- ordered MgTe0.25Se0.75 in P-43m, cubic: HSE06 volume 28.1 Å³ per atom
- InBa5 in C2/m, monoclinic: r²SCAN+rVV10 calculated band gap 0.00 eV
- rubidium molybdate in C2/m, monoclinic, (100) slab: r2SCAN surface energy 0.22 J/m²
- Cu2GeTeSe2 in Imm2, orthorhombic, (101) slab: RPBE adsorption energy of O by RPBE 1.49 eV, adsorption energy of CO by RPBE -0.55 eV, adsorption energy of O less that of CO by RPBE 2.04 eV